DFT results

Formula	Symmetry	Functional	Theoretical electronic band gap [eV]
Eu₂K₂OTe₂	#139	r2SCAN+rVV10	0.0
Be₂BO₃Br	#5	r2SCAN+rVV10	5.6